Computed values

monolayer WSe₂, one impact of a neutral 5 eV O atom, 0 K slab, normal-incidence trajectory whose line lies 0.51 Å from Se at the top and 1.48 Å from W 1.7 Å under the top, taken at the projectile's force maximum; r²SCAN molecular dynamics (remark: the total energy wasn't well conserved; one trajectory, not a mean); kinetic energy of the projectile: 0.76 eV
α-MoTe₂, Er_Mo; DFT-HSE06; nearest-neighbour Er–Te distance, charge state 0: 2.91 angstrom; off-center displacement of Er (charge state 0): 0.01 angstrom; nearest-neighbour Er–Te distance, charge state -1: 2.90 angstrom; off-center displacement of Er (charge state -1): 0.05 angstrom; nearest-neighbour Er–Te distance, charge state -2: 2.90 angstrom; off-center displacement of Er (charge state -2): 0.05 angstrom
the reaction BH3* → BH2* + H* on Ir(111) precovered with 3.1 acac per nm², 1.61 nm² cell, acac: acetylacetonate; rev-vdW-DF2 (remark: this method missed its lab check on clean surfaces' barriers; the layer rearranges into a lower form than its reference; an adsorbed state may be short-lived; the layer has a lower arrangement that the search missed; the search may have missed a lower arrangement of the layer; no saddle was found on the path; further bonds break past the saddle; the top lies below the separated reactants or products); energy at the proposed path's maximum minus that of the non-interacting adsorbed products: -0.20 eV
GaN, Mn_Ga–Beᵢ center, charge +1, spin 5/2, about Cs symmetry, nucleus: Mn with 4 N at 1.97 to 2.18 Å and 1 Be at 2.28 Å, part of the defect and with the most spin; DFT-HSE06 (remark: transition-metal guests' couplings missed their lab check; the orbital term is left out, and may be large); smallest-magnitude principal value of the ⁵⁵Mn hyperfine tensor: -52.7 MHz; ⁵⁵Mn principal HFCC A_ii (intermediate in magnitude): -56.5 MHz; A(⁵⁵Mn) principal value of largest magnitude: -61.1 MHz; contact hyperfine coupling of manganese-55 arising from core spin polarization: -221 MHz
Nb2N (P-31m), interstitial Zn; RPBE on r²SCAN geometries (remark: not checked against measurements; it pushes an atom of N off its site); Zn defect formation energy (reference: elemental bulk Zn): 4.68 eV
bare GaAs(110) surface, band of the symmetric C-H stretch of CH3 bonded to N (2 modes per cell) at the reacting site after the step SiMe3(NMe2) → SiMe3* + NMe2*, cell area 1.4 nm²; DFT-PBEsol (remark: not checked against measurements; the product may have lower forms); per-cell infrared absorption intensity for light polarized normal to the surface: 18 km/mol
amorphous In-Ga-Zn oxide (In:Ga:Zn = 1:2:1), O atom (bonded to 1 In, 1 Ga and 1 Zn at 1.80 to 2.06 Å), defect-free, quenched sample 5; DFT-r2SCAN (remark: such values missed their lab check; a learned potential made the glass); ¹⁷O quadrupole coupling constant (C_Q): 4.83 MHz; quadrupolar asymmetry: 0.39
uncovered (110) face of tungsten, surface W atom (bonded to 10 W, and to Si of the adsorbate; level with the adsorbate-free surface's top heavy atom) beside the adsorbed product of the step SiH3* → SiH2* + H* (earlier: SiH4 dissociates at its bond to H), adsorbate coverage of 0.88 per nm²; r²SCAN on r²SCAN+rVV10 geometries (remark: the product may have lower forms); Q_Bader of W (ground state): 0.07 e; Bader charge on W in the core-hole state, including the charge of the hole: -0.51 e
dissociation step H₂(a) → 2 H(a) over Mo(321) with an adlayer of 3.6 N(CH₃)₂ per nm², surface cell area 1.11 nm²; rev-vdW-DF2 (remark: not checked against measurements; an adsorbed state may be short-lived; it may split as it lands); energy change of the surface reaction, each species adsorbed on its own: -1.34 eV
SiO₂(101) (α-cristobalite, 4.9 single silanols/nm²), band of the Si-O stretch of OH bonded to Si and Y (one mode per cell) at the reacting site before the step Y-O-H* + HfCl4 → Y-O-HfCl3* + HCl (earlier: YCp3 binds at O-H and loses Cp as CpH, then H2O replaces the grafted group's Cp with OH, releasing CpH (twice)), cell area 1.6 nm²; DFT-PBEsol (remark: not checked against measurements; one OH had gained or lost an atom beforehand, which the equation doesn't show); per-cell infrared absorption intensity for light polarized normal to the surface: 48 km/mol
one Nb atom on suspended single-layer 1H-MoSe₂ with one O substituting for Se on the upper side, adsorbed from above; r²SCAN+rVV10; Q_B(Nb): 1.21 e; site-projected moment of Nb (Hirshfeld scheme): 1.71 μB; total magnetization: 3 μB; shortest Nb–O interatomic distance: 2.05 angstrom; shortest Nb–Se interatomic distance: 2.42 angstrom; shortest Nb–Mo interatomic distance: 2.69 angstrom
reaction of SiHCl₃ with CH₃CH₂OH to form SiHCl₂OCH₂CH₃ and HCl in the gas phase; ωB97M-V//ωB97X-D3(BJ); Eckart tunneling correction factor for the highest transition state at 100 °C: 1; Eckart tunneling correction factor for the highest transition state at 200 °C: 1; Eckart tunneling correction factor for the highest transition state at 300 °C: 1; Eckart tunneling correction factor for the highest transition state at 400 °C: 1
H-decorated MoS₂ single layer, 5.7 H adatoms per nm², 1.40 nm² surface cell; r²SCAN+rVV10 (remark: a rebuilt layer, which a real surface needn't reach; its electronic state is in doubt); mean net atomic charge (Bader) of added H with 1 S neighbours: 0.05 e; mean H-S bond distance for added H coordinated to 1 S: 1.363 angstrom
HfO2, recoiling O atom, monoclinic baddeleyite structure, axes a < b < c, β = 99°, bonded to 3 Hf, 192-atom cell at 0 K, kicked about 3° off [010], 40° from pointing at a bonded neighbour, on a line that passes 1.2 Å from the O atom 2.5 Å ahead, one trajectory after a recoil of 22.6 eV; HSE06 on r²SCAN geometries (remark: not checked against measurements); stored defect energy after relaxation: 5.12 eV
hexagonal La₂O₃ (P3̄m1), Sn_La, total spin moment of 1 μB in the 0 charge state and 0 μB in the -1 charge state; DD-r²SCAN (remark: one charge is never the lowest (negative U); such barriers missed their lab check, and real ones can be far lower); classical barrier for electron capture at charge state 0 (configuration-coordinate diagram): 0.51 eV; E_b (Marcus), electron capture, q = 0: 0.41 eV
α-Ga₂O₃ (R-3c) doped with Zr on 3.12% of the Ga sites (1.3×10²¹ cm⁻³), without spin-orbit coupling, periodic arrangement of neutral dopant atoms, undoped bulk r2SCAN cell dimensions; HSE06 on r²SCAN geometries (remark: this method missed its lab check); computed bandgap shift of the undoped host with the same number of added electrons and a uniform compensating background: -0.138 eV; optical effective mass of the undoped host with the same number of electrons added in a jellium background: 0.411 m_0; bare plasma energy of the jellium-doped host at the same electron density: 2.08 eV